According to HSE06, Fe incorporated on the Ta sublattice in 2H-TaSe2 (substituted fraction x = 1/8) (remark: doubtful: it includes the strain energy of another functional's geometry) has a ΔE_sub of 2.01 eV. According to PBEsol, Sr6SSe3Te2 (C2/m) has an atomic volume of 31.3 Å3/atom. According to BEEF-vdW, neutral Si on the P site in Hf6Si2P (P31m) (54 atoms/cell) has a N(E) within ~0.4 eV of E_F of 0.380 states/eV per atom. At the PBEsol level, N incorporated on the C sublattice (site 3 of 7) in Hf4Nb2TiC7 (Imm2) (substituted fraction x = 1/14) shows a N(E) within ~0.4 eV of E_F of 0.255 states/eV per atom. According to r2SCAN, the (0 1 0) Ag2GeS3 surface (Cc) (12.1 Å thick film) has an electron affinity (EA) of 4.61 eV. According to SevenNet-l3i5 (machine-learned potential), Rb incorporated on the K sublattice (8-fold site) in K2As3 (Fmmm) (substituted fraction x = 1/12) has a ΔE_sub of 0.01 eV. According to HSE06, BaCaNi4Ge2 (P-6m2) has a calculated electronic band gap of 0.00 eV. According to TM, the (100) surface of BaAg2Zn2 (I4/mmm) (7.1 Å film) (remark: doubtful) has a N(E) within ~0.2 eV of E_F of 0.442 states/eV per atom.